First-principles data

An O atom (bonded to 1 In, 1 Ga and 1 Zn at 1.85 to 2.14 Å) in amorphous InGaZnO_x (In/Ga/Zn molar ratio 2/1/3) (non-defective cell, melt-quench realization 7) was studied in r²SCAN (remark: such values missed their lab check; a learned potential made the glass), where its ¹⁷O C_Q equals 4.24 MHz and its electric-field-gradient (EFG) asymmetry η equals 0.29.
tantalum trialuminide (TaAl3) (I4/mmm, No. 139) (D022 structure, [100] tensile loading, all other stress components relaxed to zero) was studied in r²SCAN (remark: not checked against measurements; in r2SCAN an instability sets in before the peak), where its engineering tensile strain at peak stress equals 14.6 %.